Simulation summary

When ScVO₄ (scandium vanadate) [Cmcm, #63] is calculated with LDA (remark: doubtful), the hole effective mass (harmonic mean over directions) is 1.879 m0. We ran PBEsol+SOC on Ti₄ZrRh [P4/mmm, #123] (at the lattice parameters of Hf₄ZrRh) and found that its density of states N(E) averaged over approximately E_F ± 0.2 eV is 1.315 states/eV per atom. When Sc₆In₄GaSn [I4/mmm, #139] is calculated with PET-MAD-S 1.6 (machine-learned potential), the average volume per atom is 22 A^3/atom. When MgGaAlSeS₂Te [P1, #1] ((001) plane strained biaxially by +1.6%, remaining dimensions unchanged) is calculated with PET-OMat-S+D3(BJ) (machine-learned potential), the strain energy per atom is 3.218 meV/atom and the mean in-plane normal stress in the tension-positive convention is 1.270 GPa. When CaAl₂B₂O₇ [R32, #155] (at a pressure of 8 GPa) is calculated with r²SCAN (remark: without LO-TO splitting), the top zone-centre optical mode is 1341 cm⁻¹. When La4Se3SCl4 [Pm] is calculated with HSE06, the effective mass of electrons is 0.58 m0. When BaPd2Al3 [P6/mmm] is calculated with BLYP (remark: doubtful: it relaxed to a cell whose proportions differ from the given one's by over 8%), the ΔE_f is -0.7 eV/atom. We ran r²SCAN on Zn₈S₃SeTe₄ [P3m1, #156] and found that its lowest zone-center optical phonon frequency (negative if imaginary) is 24.02 cm⁻¹, its isotropic average of the lattice thermal conductivity tensor at room temperature is 7.887 W/(m·K), its basal-plane (⊥ c) lattice thermal conductivity at room temperature is 8.340 W/(m·K), its c-axis κ_lat at room temperature is 6.982 W/(m·K) and its average κ_L at room temperature (isotopically pure) is 8.161 W/(m·K). We ran PBEsol+U+D3(BJ)-ATM on Li₂CdBr₄ [P-42m, #111] and found that its elastic Debye temperature θ_D is 140.3 K. We ran HSE06 on BaAg₂Sn₂ [I4/mmm, #139] and found that its calculated energy gap is 0.0 eV. When La₂YCd [P4/mmm, #123] is calculated with HSE06, the single-crystal elastic constant C33 is 61.86 GPa, the single-crystal elastic constant C44 is 27.35 GPa, the VRH Poisson's ratio is 0.230, the polycrystalline longitudinal sound velocity is 3.315 km/s, the polycrystalline shear wave velocity is 1.964 km/s and the elastic Debye temperature θ_D is 203.6 K. We ran AM05+SOC on ZnVF₆ [R-3m, #166] and found that its magnetization M is 0.1 Bohr magnetons per atom. We ran GGA-PBEsol on MgZn5Te6 [P3m1] and found that its single-crystal elastic constant C13 is 26.83 GPa, its single-crystal elastic constant C33 is 93.14 GPa, its single-crystal elastic constant C44 is 15.75 GPa, its VRH Poisson's ratio is 0.311, its polycrystalline longitudinal sound velocity is 3.712 km/s and its polycrystalline shear wave velocity is 1.943 km/s. When KSnBr3 [R3c] is calculated with r²SCAN, the bulk modulus B is 7 GPa. We ran rSCAN on Mg₃Al₂Se₆ [R3, #146] and found that its effective mass of electrons is 0.25 m0. We ran PBEsol+D3(BJ) on Ga₂AlAs₃ [I-4m2, #119] and found that its average volume per atom is 22 A^3/atom.